First-principles data

Ta2NbC3 (space group Cmcm), (001) surface, 4.4 Å film by DFT (LDA) => work function Φ 3.8 eV
monoclinic Fe$_3$Co$_2$Ni$_7$ (space group C2), (0 0 1) facet, film thickness 18.1 Å by DFT-r2SCAN => work function Φ 5.1 eV
tetragonal Au$_4$In$_2$SnSb (space group I4/mmm), (1 0 0) facet, film thickness 14.0 Å by HISS => work function Φ 4.4 eV
monoclinic TaSnPtS$_6$ (space group Cm), ultrathin sheet, N = 2 layers by optB86b-vdW => work function Φ 5.4 eV
monoclinic Hf$_2$CoSn (space group P2$_1$/m), (1 0 0) facet, film thickness 5.4 Å by DFT-r2SCAN => work function Φ 4.3 eV
hexagonal RhAl$_2$ (space group P$\bar{6}$2m), (10$\bar{1}$0) facet, film thickness 12.3 Å by optB88-vdW => work function Φ 4.8 eV
Ta$_4$Au, (001) thin film, around 11 Å thick, {110} surface in the parent cubic setting, substitutional Nb on the outermost Ta sites by DFT-r2SCAN => work function Φ 4.6 eV
monoclinic AgCuO$_2$ (space group P2$_1$/c), (0 0 1) facet, film thickness 7.2 Å by PBEsol+D3 => work function Φ 5.6 eV